Crystal; Space group; Theory; Result
SnP15; P-1, No. 2; r2SCAN+rVV10; E_form 0.0 eV per atom
Ba8RhAs3Cl4; R-3m; r2SCAN+rVV10; "5p orbital population per Ba atom (occupied states) 6.0; occupied Ba 5p band centre relative to the VBM -12.87 eV; 4d orbital population per Rh atom (occupied states) 9.2; occupied Rh 4d band centre relative to the VBM -0.49 eV; 4s orbital population per As atom (occupied states) 1.8; occupied As 4s band centre relative to the VBM -8.32 eV"
ordered RbYTe1.5S0.5; P3m1, No. 156; r2SCAN+rVV10; "average Rb Bader charge 0.78 e; average Y Bader charge 1.92 e; average Te Bader charge -1.31 e; average S Bader charge -1.45 e"
Ca3Si8P14; P21/c; r2SCAN with spin–orbit coupling; "magnitude of the valence-band spin splitting 0.00 meV; spin-splitting coefficient α_VB 0.00 eV Å; conduction-band spin splitting Δ_c 0.00 meV; coefficient α of the linear-in-k spin splitting in the conduction band 0.00 eV Å"
TlBi2ScO6; R3, No. 146; HSE06 hybrid DFT; "theoretical minimum direct band gap 3.83 eV; theoretical band gap with SOC 3.49 eV; theoretical lowest direct bandgap including spin-orbit interaction 3.65 eV"
Cs4MnBr6; R-3c, No. 167; r2SCAN+U+rVV10; "V_zz(Mn) -0.03 ×10²¹ V/m²; Mn-site field-gradient asymmetry parameter 0.00; absolute value of eQV_zz/h at the manganese nucleus 0.238 MHz; highest nuclear quadrupole resonance frequency of manganese 0.071 MHz; V_zz(Br) 11.8 ×10²¹ V/m²; Br-site field-gradient asymmetry parameter 0.18"
ZnGa2Se2S2; C2, No. 5; r2SCAN meta-GGA; "Bader volume averaged over Zn sites 14.0 Å3; Bader volume averaged over Ga sites 13.5 Å3; Bader volume averaged over Se sites 30.6 Å3; Bader volume averaged over S sites 27.9 Å3"
Tl3DySc2S6; C2/m, No. 12; r2SCAN meta-GGA; V/N 24 Å³/atom
BaTl2Sb; P4mm, No. 99; r2SCAN+rVV10; "V_zz(Sb) 6.85 ×10²¹ V/m²; Sb-site field-gradient asymmetry parameter 0.00; absolute value of eQV_zz/h at the antimony nucleus 89.9 MHz; highest nuclear quadrupole resonance frequency of antimony 27.0 MHz"
CsPbSn; P4/nmm; HSE06 hybrid DFT; theoretical band-gap energy 0.0 eV
Y8SiAs3Te4; R-3m, No. 166; r2SCAN+rVV10; "Bader volume averaged over Y sites 16.3 Å3; Bader volume averaged over Si sites 34.9 Å3; Bader volume averaged over As sites 34.2 Å3; Bader volume averaged over Te sites 40.0 Å3"
Ca8BiSb5; I-4; r2SCAN+rVV10; "plasma frequency 1.92 eV; v_F,rms 2.42 ×10⁵ m/s; interconnect figure of merit ρλ 37.1 ×10⁻¹⁶ Ω m²; min. plasma freq. 1.91 eV; max. plasma freq. 1.92 eV; product of bulk resistivity and mean free path (ρ_0λ) along the optimal axis 36.8 ×10⁻¹⁶ Ω m²"